First-principles data

1. InHCl2 (R-3m): PET-MAD-S 1.6 (machine-learned potential) energy of formation -0.70 eV/atom
2. Zr4CdSiC2 (P-6m2): GGA-PBEsol energy of formation -0.73 eV/atom